DFT results

AMSET (on r²SCAN's bands) gives 4H-AlN a photodiode electron mobility μ_n of 619.3 cm² V⁻¹ s⁻¹ and a μ_p in the photodiode of 67.2 cm² V⁻¹ s⁻¹.

HSE06 predicts that Si7Se12S2 (I-4) has a magnetization M of 0.0 μB/atom.

Boltzmann equation in r²SCAN+rVV10 gives HgZn3Sb8 (P21) (temperature: 300) a mean κ_lat at T = 300 K obtained by solving the phonon Boltzmann equation with r2SCAN force constants of 2.53 W/mK, a κ_lat along the lowest-conductivity axis (T = 300 K, BTE, r²SCAN) of 2.22 W/mK, a κ_L,max/κ_L,min at 300 K (r2SCAN, BTE) of 1.22, a mean relative phonon linewidth at 300 K (BTE, r2SCAN) of 1.37 % and a wave-like tunneling fraction of the lattice thermal conductivity at 300 K from the Boltzmann transport equation with r2SCAN of 3.14 %.

r²SCAN+rVV10 predicts that the (0001) surface of Sr5Ta4O15 (P-3m1) has a specific surface energy of 1.1 J m⁻².

the RPA on a reaction (on r²SCAN's orbitals) predicts that γ-MoC (reaction: uptake_O2) has an energy released by reactive uptake of O2 in the random-phase approximation of 5.55 eV per molecule.

AMSET without the carriers' screening of phonons (r²SCAN's bands fitted to HSE06's, with spin-orbit coupling) gives ordered Hg0.5Zn0.5Se (Pna2_1) (temperature: 600, bands: hse06, carriers: electrons, doping: 19) a μ_n at 600 K from AMSET of 221 cm² V⁻¹ s⁻¹, a μ_e (AMSET, 600 K, second-best axis) of 219 cm² V⁻¹ s⁻¹, a relative contribution of polar optical phonons to electron scattering in the pure crystal at 600 K of 98 %, an intrinsic electron–polar-phonon scattering rate at 600 K of 79.4 per ps, an AMSET-calculated mobility at 600 K for an electron concentration of 10¹⁹ cm⁻³ of 162 cm² V⁻¹ s⁻¹ and an electrical conductivity σ calculated with AMSET for 10¹⁹ cm⁻³ electron doping at 600 K of 259 S/cm.

PBEsol gives AgRhScDy (F-43m) a density of 9.00 g/cc and an electronic DOS g(E_F) of 0.65 per eV per atom.

r²SCAN gives Mo2W2V (C2/m) a density of 13.29 g/cc, an energy above the convex hull of competing phases of 19 meV/atom, a cohesive energy of 6.44 eV atom⁻¹ and an electronic DOS g(E_F) of 0.43 per eV per atom.

Boltzmann equation in PET-MAD, on a structure that the potential relaxed and DFT didn't predicts that Pt2TiO6 (P42/mnm) (temperature: 300) has a coherence fraction κ_C/κ_L at 300 K (MLIP, BTE) of 1.34 %, a four-phonon scattering fraction for heat-carrying phonons at 300 K (BTE, MLIP) of 3.2 %, a Λ at κ_cum/κ_L = 0.5 (MLP-based phonon BTE, 300 K) of 87.9 nm, an a-axis lattice thermal conductivity at 300 K (BTE, machine-learned potential) of 27.87 W/mK, a lattice thermal conductivity κ_b at 300 K from BTE calculations with an ML potential of 27.87 W/mK and a c-axis κ_lat at 300 K from Boltzmann transport with a machine-learned force field of 34.08 W/mK.

r²SCAN predicts that Au3PdH (P3m1) has a root mean square Fermi velocity of 12.07 10⁵ m/s, a plasma energy along the a direction of 8.28 eV, an ω_p,b of 8.28 eV and an intraband plasma frequency for c-axis polarisation of 7.10 eV.

r²SCAN predicts that Lu2Ca2NaAsS4 (C2/m) has a ΔH_f of -2.1 eV atom⁻¹.

HSE06 predicts that Ru2Ni2La2PbSrO12 (P1) has a theoretical lowest direct bandgap of 2.14 eV.

Eliashberg theory (on r²SCAN's linear response, with PBEsol's spin-orbit correction) gives BiSc4S2 (Cmcm) an electronic heat capacity coefficient calculated with r2SCAN, after any correction for spin-orbit interaction of 7.74 mJ/(mol K²), a superconducting transition temperature from anisotropic Eliashberg theory in r2SCAN, including any correction for spin-orbit coupling of 0.0 K, a λ_e-ph of 0.28, a superconducting critical temperature T_c (isotropic Migdal–Eliashberg, r2SCAN, with any spin–orbit coupling correction) of 0.0 K, a λ⟨ω²⟩ (r2SCAN, with any SOC correction) of 127 meV² and a logarithmic average phonon frequency ω_log of 15.8 meV.

r²SCAN+U gives V2TiBaO6 (Cmc2_1) a density of 4.39 g/cc and an energy above the convex hull of competing phases of 50 meV/atom.

the Boltzmann equation for a metal (r²SCAN, scaled by Ziman's formula, with PBEsol's spin-orbit correction) gives Sc2SbSe (R-3m) (spin-orbit: if heavy) a ρ_ph(77 K) from Ziman's resistivity formula of 4.69 micro-ohm cm.

phonons alone in PBEsol, at 300 K, with spin-orbit coupling gives LuNi2CuZn2 (Cmmm) a ρ_ph(300 K) with SOC of 10.03 micro-ohm cm and an electron mean free path at 300 K including spin-orbit coupling of 11.1 nm.

r²SCAN gives WN (Pm-3m) a modulus of rigidity (G) of 246 GPa and a Young's modulus E of 604 GPa. As measured, WN (phase not stated) has a Young's modulus of 390 GPa (single crystal).

r²SCAN+U gives AlCrB2O6 (R-3) (temperature: 300, grain: 20) a four-phonon scattering fraction for heat-carrying modes at 300 K from the Boltzmann transport equation with r2SCAN+U of 2.3 % and a MFP above which phonons contribute half of κ_L at 300 K from the Boltzmann transport equation with r²SCAN+U of 58.5 nm.

r²SCAN gives OsTc5N3 (R3m) a ΔH_f of -0.1 eV atom⁻¹.

r²SCAN+rVV10 predicts that Si5O9(C2O4) (C2) has a density of 1.42 g/cc, an energy above the convex hull of competing phases of 158 meV/atom and a cohesive energy of 6.27 eV atom⁻¹.

r²SCAN predicts that half-Heusler RuZrTe has a volume per atom of 21 Å³ per atom.

r²SCAN+rVV10 gives Mo3Hg8O13 (P-1) an ε_s of 16.

vdW-DF3-opt2 gives La2AsCl2 (R-3m) a density of 4.81 g/cc, an energy above the convex hull of competing phases of 12 meV/atom and an electronic DOS g(E_F) of 0.36 per eV per atom.

r²SCAN+U gives ordered K2.5Na0.5Ni2O4 (Amm2) (remark: the magnetic order is undecided) a maximum atomic magnetic moment μ_max of 0.81 μ_B, a magnetization of 0.08 T and an energy of the lowest non-ferromagnetic order relative to the ferromagnetic state of -0.1 meV per magnetic atom.